First-principles data

With DFT (LDA), we obtain for polar orthorhombic (Pca21) ZrO2 with Ga on 6.25% of the cation sites and compensating vacancies on 1.56% of the O sites ((001) film at +1% biaxial strain, one quasi-random Zr30Ga2O63 cell, uniform polarization reversal with the polar and spacer layers swapping roles) (remark: not checked against measurements) an energy of the polarization-reversed state with respect to the starting state, for a fixed dopant arrangement of 19.7 meV per formula unit and a spontaneous polarisation along c, taken as half the switched charge of 42.1 μC/cm².

With DFT-r2SCAN, we obtain for Sc- and Mo-codoped o-ZrO2 (Pca2₁), Sc at 6.25% and Mo at 3.12% of the cation sublattice (all stresses relaxed to zero, one SQS model Zr29Sc2MoO64, homogeneous (not domain-wall) switching with polar and spacer layers swapped) (remark: not checked against measurements) an energy of the polarization-reversed state with respect to the starting state, for a fixed dopant arrangement of 2.5 meV per formula unit and a spontaneous polarisation along c, taken as half the switched charge of 50.2 μC/cm².

With r2SCAN+rVV10, we obtain for Ca- and W-codoped o-HfO2 (Pca2₁), Ca at 3.12% and W at 3.12% of the cation sublattice (zero pressure, single Hf30CaWO64 SQS realization, uniform (no nucleation or domain walls) switching through the tetragonal phase) (remark: not checked against measurements) an energy of the polarization-reversed state with respect to the starting state, for a fixed dopant arrangement of -3.5 meV per formula unit and a spontaneous polarisation along c, taken as half the switched charge of 53.4 μC/cm².

With DFT (LDA), we obtain for Mg- and Ta-codoped o-Hf0.5Zr0.5O2 (Pca2₁), Mg at 6.25% and Ta at 12.5% of the cation sublattice (all stresses relaxed to zero, one SQS model Hf13Zr13Ta4Mg2O64, homogeneous (not domain-wall) switching with polar and spacer layers swapped) (remark: not checked against measurements) an energy of the polarization-reversed state with respect to the starting state, for a fixed dopant arrangement of 0.7 meV per formula unit and a spontaneous polarisation along c, taken as half the switched charge of 55.8 μC/cm².

Calculations on polar Pca2₁ ZrO2 containing Nd on 6.25% of cation sites together with compensating O-site vacancies on 1.56% of O sites (film orientation (111), biaxial strain +2%, one Zr30Nd2O63 SQS, switching path: uniform, via tetragonal) with DFT (LDA) (remark: not checked against measurements; the tetragonal structure is distorted) yield an energy of the polarization-reversed state with respect to the starting state, for a fixed dopant arrangement of 21.2 meV per formula unit and a spontaneous polarisation along c, taken as half the switched charge of 43.6 μC/cm².

Calculations on polar orthorhombic (Pca21) Hf0.5Zr0.5O2 with Ga on 3.12% of the cation sites and P on 3.12% of the cation sites (stress-free, one quasi-random Hf15Zr15GaPO64 cell, uniform polarization reversal with the polar and spacer layers swapping roles) with r2SCAN+rVV10 (remark: not checked against measurements) yield an energy of the polarization-reversed state with respect to the starting state, for a fixed dopant arrangement of -9.1 meV per formula unit and a spontaneous polarisation along c, taken as half the switched charge of 44.0 μC/cm².

With DFT (LDA), we obtain for polar orthorhombic (Pca21) ZrO2 with Ce on 12.5% of the cation sites (film orientation (111), biaxial strain +2%, one Zr28Ce4O64 SQS, switching path: uniform, via tetragonal) (remark: not checked against measurements) an energy of the polarization-reversed state with respect to the starting state, for a fixed dopant arrangement of -2.6 meV per formula unit and a spontaneous polarisation along c, taken as half the switched charge of 44.0 μC/cm².

Calculations on polar orthorhombic (Pca21) Hf0.25Zr0.75O2 with Ti on 3.12% of the cation sites (all stresses relaxed to zero, one SQS model Zr24Hf7TiO64, homogeneous (not domain-wall) switching with polar and spacer layers swapped) with DFT-r2SCAN (remark: not checked against measurements) yield an energy of the polarization-reversed state with respect to the starting state, for a fixed dopant arrangement of 0.9 meV per formula unit and a spontaneous polarisation along c, taken as half the switched charge of 50.8 μC/cm².

Calculations on polar o-phase HfO2 (Pca2_1) doped with Mg on 3.12% of cation sites, with 1.56% of the O sites vacant for charge compensation and a further 1.56% vacant uncompensated (all stresses relaxed to zero, one SQS model Hf31MgO62, homogeneous (not domain-wall) switching with polar and spacer layers swapped) with DFT-PBEsol (remark: not checked against measurements) yield an energy of the polarization-reversed state with respect to the starting state, for a fixed dopant arrangement of 22.5 meV per formula unit and a spontaneous polarisation along c, taken as half the switched charge of 54.2 μC/cm².

Calculations on polar orthorhombic (Pca21) HfO2 with Sc on 6.25% of the cation sites and Mo on 3.12% of the cation sites (stress-free, one quasi-random Hf29Sc2MoO64 cell, uniform polarization reversal with the polar and spacer layers swapping roles) with DFT-r2SCAN (remark: not checked against measurements) yield an energy of the polarization-reversed state with respect to the starting state, for a fixed dopant arrangement of 2.2 meV per formula unit and a spontaneous polarisation along c, taken as half the switched charge of 51.6 μC/cm².

Calculations on ferroelectric orthorhombic (Pca2_1) HfO2 with 3.12% uncompensated oxygen vacancies (per O site) ((111)-oriented film under 0% in-plane biaxial strain, Hf32O62 cell, homogeneous polarization reversal in which the polar layers become spacers and the spacers become polar) with DFT (LDA) (remark: not checked against measurements) yield an energy of the polarization-reversed state with respect to the starting state, for a fixed dopant arrangement of 11.8 meV per formula unit and a spontaneous polarisation along c, taken as half the switched charge of 57.9 μC/cm².

With r2SCAN+rVV10, we obtain for polar Pca2₁ ZrO2 containing Lu on 6.25% of cation sites together with compensating O-site vacancies on 1.56% of O sites (film orientation (111), biaxial strain -2%, one Zr30Lu2O63 SQS, switching path: uniform, via tetragonal) (remark: not checked against measurements) an energy of the polarization-reversed state with respect to the starting state, for a fixed dopant arrangement of 8.5 meV per formula unit, a spontaneous polarisation along c, taken as half the switched charge of 51.7 μC/cm² and a spontaneous polarisation normal to the film surface, Ps,⊥ of 30.8 μC/cm².

With r2SCAN+rVV10, we obtain for polar orthorhombic (Pca21) ZrO2 with Ce on 6.25% of the cation sites (film orientation (001), biaxial strain +3%, one Zr30Ce2O64 SQS, switching path: uniform, via tetragonal) (remark: not checked against measurements; the tetragonal structure is no minimum here, so the path may pass by others) an energy of the polarization-reversed state with respect to the starting state, for a fixed dopant arrangement of 2.7 meV per formula unit and a spontaneous polarisation along c, taken as half the switched charge of 37.8 μC/cm².

With DFT-r2SCAN, we obtain for polar o-phase HfO2 (Pca2_1) doped with Ca on 3.12% of cation sites, with 1.56% of the O sites vacant for charge compensation and a further 3.12% vacant uncompensated (zero pressure, single Hf31CaO61 SQS realization, uniform (no nucleation or domain walls) switching through the tetragonal phase) (remark: not checked against measurements) an energy of the polarization-reversed state with respect to the starting state, for a fixed dopant arrangement of 27.4 meV per formula unit and a spontaneous polarisation along c, taken as half the switched charge of 47.2 μC/cm².